First-principles data

Calculations on CoNi$_8$ in I4/mmm, No. 139 with vdW-DF2 yield a volume of 11.7 Å³ per atom.